{"compound": "Hf3CuAu2Zn3", "space_group": "P-62m", "method": "r²SCAN", "EFG Vzz (Hf) [×10²¹ V/m²]": 10.2, "η of the EFG at Hf": 0.33, "Hf quadrupolar coupling magnitude [MHz]": 835, "highest ν_NQR(Hf) [MHz]": 177}